Computed values

- HfCo₂Ni₂In₃ in P4̄m2, #115: MACE-MPA-0 (machine-learned potential) stiffness matrix element C44 73.74 GPa, VRH Poisson's ratio 0.330, longitudinal sound velocity v_l (polycrystalline) 4.433 km s⁻¹, shear sound speed (polycrystalline) 2.233 km s⁻¹, Debye temperature Θ_D from the average sound velocity 299.5 K